rhombohedral MgCdSTe in #160, -1% biaxial strain in the (0001) plane; PBEsol on HSE06 bands+SOC; isotropic average of the electron mobility at T = 300 K 362.6 cm² V⁻¹ s⁻¹; 300 K electron mobility averaged within the strain plane 343.5 cm² V⁻¹ s⁻¹; out-of-plane component of the electron mobility μn under in-plane strain (300 K) 400.8 cm² V⁻¹ s⁻¹; hole mobility μh at 300 K (averaged over directions) 91.51 cm² V⁻¹ s⁻¹; μh (strain-plane average, 300 K) 134.0 cm² V⁻¹ s⁻¹; hole mobility perpendicular to the strained plane at 300 K 6.456 cm² V⁻¹ s⁻¹
Ba2NI in P63/mmc, at 0.5 GPa; rev-vdW-DF2; mean atomic volume 32.1 Å³ per atom
orthorhombic GeSi₅ in #44, at 2 GPa; PBEsol; theoretical Eg^dir 0.881 eV
Li2BaTe2 in I4/mmm; DD-r2SCANH; theoretical Eg^dir 2.405 eV
trigonal Ba₃P₂O₂Te₆ in #164; r2SCAN; mean atomic volume 35.1 Å³ per atom
monoclinic Zn₂HfO₄ in #12; PBEsol; transverse wave speed cT in a polycrystalline solid 2.541 km/s; θD from elastic constants 363.4 K
rhombohedral ordered Sc₀.₅In₀.₅N in #166; PBEsol; harmonic mean of the directional hole effective masses 0.403 mₑ; Hill-averaged shear modulus GH 121.1 GPa; Hill-averaged Young's modulus 301.3 GPa; elastic modulus C11 382.0 GPa; elastic modulus C12 112.3 GPa
AgCu3Pt2 in P3m1; HSE06; average DOS within approximately ±0.2 eV of the Fermi level 0.266 states/eV per atom
cubic WMo₂Mn in #216; AM05; theoretical energy band gap 0.00 eV
monoclinic K₃Sc₃Te₅Se in #8; PET-OMat-S (machine-learned potential); mean atomic volume 32.0 Å³ per atom
monoclinic Mg₂HfTaN₄ in #10; PBEsol; softest optical mode frequency at q = 0 (negative if unstable) 112.4 1/cm
rhombohedral RbAuF₆ in #148; HSE06; theoretical energy band gap 4.52 eV
orthorhombic TaRuO₄ in #65; CHGNet 0.3.0 (machine-learned potential); mean atomic volume 11.6 Å³ per atom
tetragonal Ga₃B₄P₇ in #119; r2SCAN (remark: without LO-TO splitting); highest Γ-point phonon frequency 718 1/cm
orthorhombic ordered BaSn₀.₅Ge₀.₅ in #38, +2.25% biaxial strain in the (001) plane, other dimensions held; MACE-MPA-0 (machine-learned potential); softest optical mode frequency at q = 0 (negative if unstable) 55.56 1/cm
rhombohedral Na₄ZnAs₂ in #166; LDA; mean atomic volume 25.2 Å³ per atom
rhombohedral KAg₂BiCl₆ in #148; PBEsol+D3(BJ); formation energy from the elements -1.02 eV atom⁻¹
NaCdP in P-6m2; r2SCAN; theoretical energy band gap 0.35 eV
Mg2RuGa3 in R-3m, -3% biaxial strain in the (0001) plane, other dimensions held; LDA; theoretical energy band gap 0.00 eV
BaGaAlSe4 in P4/nbm, -1.5% biaxial strain in the (001) plane; r2SCAN; softest optical mode frequency at q = 0 (negative if unstable) 33.92 1/cm
orthorhombic InGa₃As₂Sb₂ in #38; r2SCAN; cell length a 4.261 Å; unit-cell parameter b 8.486 Å; c 12.06 Å; calculated density 5.464 g/cm3; mean nearest-neighbour (NN) spacing 2.556 Å; shortest Ga–neighbor distance in the first coordination shell 2.489 Å
KNa3Pt2H4 in P-4m2; PBEsol; Hill-averaged shear modulus GH 8.40 GPa; Hill-averaged Young's modulus 22.25 GPa; elastic modulus C11 41.47 GPa; elastic modulus C12 18.85 GPa; elastic modulus C13 12.70 GPa
orthorhombic TiGeO₄ in #26; evGW0@PBEsol; theoretical energy band gap 5.85 eV
tetragonal AgLa₂Y in #99; HSE06; average DOS within approximately ±0.2 eV of the Fermi level 1.069 states/eV per atom; mean Fermi speed 3.405 10⁵ m/s
orthorhombic BaAgZn₂Ga in #44, at 3 GPa; HSEsol+SOC; average DOS within approximately ±0.2 eV of the Fermi level 0.345 states/eV per atom
tetragonal MgFeNi₂C in #123; LDA; magnetic moment 0.00 Bohr magnetons per atom
SrGa2 in P63/mmc; HSE06; mean atomic volume 24.3 Å³ per atom
hexagonal La₂PtPdP₂ in #187, -2% biaxial strain in the (0001) plane; HSE06 (remark: doubtful); strain energy Es 12.24 meV per atom
tetragonal FeIr₂Mg₃ in #123; r2SCAN (remark: not the ground state); calculated density 9.377 g/cm3; mean nearest-neighbour (NN) spacing 2.658 Å; cell length a 3.206 Å; c 8.843 Å; average distance from the Mg site to its first coordination shell 2.849 Å
orthorhombic InAlAsSb in #25, -2.4% biaxial strain in the (100) plane; r2SCAN0; theoretical Eg^dir 1.881 eV
trigonal GeSi₂ in #164, at 2 GPa; MS1; theoretical energy band gap 1.02 eV
Ge3SnTe4 in R-3m; r2SCAN; softest optical mode frequency at q = 0 (negative if unstable) -97.56 1/cm